Computed values

GGA-PBEsol run on HgSnSTe (space group P4/mmm) (remark: without LO-TO splitting) finished: highest phonon wavenumber at q = 0 (without LO–TO splitting) = 135 1/cm
rev-vdW-DF2 run on Br1 Cl1 H2 Sr2 (space group P4mm, no. 99), [110], [001] shear strain component = +2.25% finished: elastic strain energy = 0.837 meV atom⁻¹, τ = 0.582 GPa
GGA-PBE run on Cd2AlNbS6 (space group R3) finished: average volume per atom = 21.6 Å3/atom
TPSS run on tetragonal lead(II) titanate (space group P4mm, no. 99) finished: calculated minimum direct band gap = 2.272 eV